Calculated properties

| formula | case | method | remark | result |
|---|---|---|---|---|
| gaseous c-C4F6 | name: hexafluorocyclobutene | CCSD(T)//ωB97X-D3(BJ) | - | ionisation energy (vertical) 11.80 eV; AIE 11.20 eV; EA_ad 0.56 eV |
| gaseous SiH3(hmds) | name: (bis(trimethylsilyl)amino)silane | PBE0-D3(BJ)//ωB97X-D3(BJ) | not checked against measurements | ionisation energy (vertical) 8.50 eV; AIE 8.09 eV |
| gaseous GeMe2Cl2 | name: dichlorodimethylgermane | r2SCAN-D4//ωB97X-D3(BJ) | not checked against measurements | ionisation energy (vertical) 10.07 eV; AIE 9.79 eV; EA_ad 0.76 eV; VDE of the anion 2.65 eV |
| gaseous GaMe(iBu) | name: isobutyl(methyl)gallium | r2SCAN-D4//ωB97X-D3(BJ) | not checked against measurements | ionisation energy (vertical) 6.77 eV; AIE 5.72 eV; VEA 0.47 eV; EA_ad 0.98 eV; VDE of the anion 1.27 eV |
| gaseous PtBr2(CO)2 | name: dibromodicarbonylplatinum | B2GP-PLYP-D3(BJ)//ωB97X-D3(BJ) | not checked against measurements | ionisation energy (vertical) 9.52 eV; AIE 9.19 eV; VEA 1.05 eV; EA_ad 1.94 eV; VDE of the anion 2.88 eV |
| gaseous ZrH3Cl | name: chlorotrihydridozirconium | r2SCAN-D4//ωB97X-D3(BJ) | not checked against measurements | ionisation energy (vertical) 10.62 eV; IE_ad (rearranged cation structure) 8.20 eV; VEA 0.82 eV; EA_ad 1.16 eV; VDE of the anion 1.41 eV |
| gaseous Pb(OH)4 | name: tetrahydroxolead | CCSD(T)//ωB97X-D3(BJ) | not checked against measurements | ionisation energy (vertical) 11.28 eV; AIE 10.38 eV; VEA 1.34 eV; EA_ad 2.14 eV; VDE of the anion 3.29 eV |
| gaseous Rh(OMe) | name: methoxorhodium | r2SCAN-D4//ωB97X-D3(BJ) | not checked against measurements | ionisation energy (vertical) 7.70 eV; IE_ad (rearranged cation structure) 7.13 eV; VEA 1.04 eV |